Calculated properties

formula	symmetry	theory	energy of formation [eV per atom]
Mn2Fe3Ni5	P2/m	MACE-MPA-0 (machine-learned potential)	-0.04